Simulation summary

According to HSE06, Ge3Si2C [P3m1] (+3% [11-20]/[0001] shear strain) has a density of states within about 0.2 eV of the Fermi energy of 0.062 states/eV per atom.
At the HSE06 level, Co2Pt2NiAl5 [Amm2] shows a density of states within about 0.2 eV of the Fermi energy of 0.245 states/eV per atom, a spin polarization near the Fermi level of -0.55 % and a highest spin moment of any atom of 1.357 μ_B.
According to r2SCAN+SOC, NbGeW2Si2 [Amm2] has a density of states within about 0.2 eV of the Fermi energy of 0.552 states/eV per atom.
At the LDA level, Pd2Zn3 [P-3m1] (+2% biaxial strain in the (0001) plane) shows a density of states within about 0.2 eV of the Fermi energy of 0.366 states/eV per atom, an elastic strain energy of 8.598 meV/atom and a mean in-plane stress (negative in compression) of 4.629 GPa.
According to HSE06, Nb2Co3Al [P4/mmm] (+4.5% biaxial strain in the (110) plane) has a density of states within about 0.2 eV of the Fermi energy of 0.471 states/eV per atom.
According to r²SCAN, Fe5RhPd2 [I4/mmm] has a density of states within about 0.2 eV of the Fermi energy of 0.860 states/eV per atom, a spin polarization near the Fermi level of -67.66 % and a highest spin moment of any atom of 3.072 μ_B.
According to optB88-vdW, Ba2MgAg3Sn4 [P-4m2] has a density of states within about 0.2 eV of the Fermi energy of 0.437 states/eV per atom.
According to OFR2, IrCo3 [Imm2] has a density of states within about 0.2 eV of the Fermi energy of 0.917 states/eV per atom, an average Fermi velocity of 3.062 10⁵ m/s, a spin polarization near the Fermi level of -36.45 % and a highest spin moment of any atom of 1.712 μ_B.